Within r2SCAN ΔSCF on r2SCAN+rVV10 geometries, a surface Co atom (bonded to H and 9 Co; level with the adsorbate-free surface's top heavy atom; one of 2 alike) beside the adsorbed product of the step NMe2* → MeN=CH2* + H* (earlier: NMe2 is adsorbed alone) on uncovered (0001) face of cobalt (adsorbate coverage of 1.19 per nm²) (remark: its lab check passed, but had no case like this; its calibration, in a metal, may not carry over; the product may have lower forms; about the mean of a spin-split line) is found to have a core-level Co 2p3/2 binding energy (from the Fermi level, calibrated to one measured line) of 778.40 eV.